When Zr4Co3Rh3Ni6 [Fmmm] is calculated with r2SCAN meta-GGA (remark: doubtful: it includes the strain energy of another functional's geometry), the energy of mixing from Zr2Rh3Ni3 and Zr2Co3Ni3 in the Pmmm structure is 3.634 meV/atom.